First-principles data

* C on Hf's site near the interface of monoclinic HfO2(001) on amorphous SiO2, 0.4 Å into the monoclinic HfO2 from interface 2, at a site bonded to 7 O: TASK (remark: one site in one model; includes a wider rearrangement of the stack; involves a charge at which the stack's own anions bond to each other; the same calculation in HSE06 missed its lab check) defect level (+2/0) measured from the valence band edge of monoclinic HfO2 0.43 eV